TlInAs2O7 (P-1): theory against experiment

Density: calculated: r²SCAN 5.61 g/cm³ | expt.: 5.66 g/cm³ (triclinic, single crystal, calculated from X-ray cell)